rhombohedral ordered Mg$_{0.5}$Cd$_{0.5}$Te (No. 160), (11$\bar{2}$0) face, slab thickness = 7.0 Å by GGA-PBE => calculated band-gap energy 1.85 eV
monoclinic Sn$_3$S$_4$Se$_2$ (No. 8), sheet, 1L nanosheet by PBE+D3(BJ) => formation enthalpy -0.38 eV per atom
tetragonal ordered Ga$_{0.8}$Al$_{0.2}$P (No. 82) by GGA-PBE => transverse wave speed c$_T$ in a polycrystalline solid 3.705 km s⁻¹, Debye characteristic temperature from elastic data 444.1 K
monoclinic CdHg$_2$Zn$_2$Te$_5$ (No. 8), neutral vacancy on the Zn sublattice (site 1 of 2), supercell of 30 atoms by LDA => mean outward displacement of first-shell atoms from the defect site -0.194 Å, largest displacement of a host atom 0.254 Å
tetragonal LiMgAs (No. 129), (100) face, slab thickness = 11.8 Å by HSE => calculated lowest direct band-gap energy E$_{dir}$ 0.627 eV
In$_5$GaSe$_6$, sheet by AM05 (remark: doubtful) => E$_{vac}$ − E$_{CBM}$ 4.17 eV
rhombohedral CoPd (No. 166), (11$\bar{2}$0) face, slab thickness = 7.9 Å by GGA-PBEsol => workfunction 4.66 eV
tetragonal NiAgIn$_4$ (No. 97), (100) face, slab thickness = 13.6 Å by GGA-PBE => DOS near E$_F$ (about ±0.2 eV) 0.486 states/eV per atom
orthorhombic PbLa$_2$O$_4$ (No. 63) by GGA-PBE => volume per atom 18.3 A^3/atom
δ′-NbN (P63/mmc), Ta substituting for Nb, 1 in 18 by GGA-PBE => DOS near E$_F$ (about ±0.4 eV) 0.210 states/eV per atom
orthorhombic CoAs (No. 62) by LDA => net magnetization 0.00 μB/atom
trigonal Zn$_2$HgSeTe$_2$ (No. 156) by HSEsol => calculated widest band gap in the vicinity of the Fermi level 0.544 eV, calculated highest occupied to lowest unoccupied eigenvalue gap 0.544 eV
rutile-type SiO$_2$, (100) face, slab thickness = 6.4 Å by MS2 => E$_{vac}$ − E$_{CBM}$ 4.00 eV; vs measured: SiO2 (amorphous): electron affinity 0.9 eV (298 K)
trigonal InGa$_2$N$_3$ (No. 156), Cd replacing In (site 2 of 2), on 1 of 6 sublattice sites by LDA => calculated widest band gap in the vicinity of the Fermi level 0.467 eV, calculated highest occupied to lowest unoccupied eigenvalue gap 0.000 eV
monoclinic ordered Mg$_{0.5}$Zn$_{0.5}$Cl$_2$ (No. 10), sheet, 2L by HSE06@PBE => calculated band-gap energy 5.95 eV
monoclinic TiSn$_2$Si$_3$O$_{12}$ (No. 3) by PBE+U (remark: doubtful: it includes the strain energy of another functional's geometry) => enthalpy of mixing ΔH$_{mix}$ from the P2 end members TiSiO$_4$ and SnSiO$_4$ -3.782 meV per atom